Calculated properties

DFT (r2SCAN) gives an isolated Be solute atom in osbornite (titanium(III) nitride) an E_sol(Be_Ti) of -0.10 eV, a Ti-site substitutional solution enthalpy of Be at solute saturation of 1.25 eV, a Be_Ti defect relaxation volume ΔV_rel of -4.4 Å3 and an E_b(Be_Ti–vacancy) of 0.28 eV.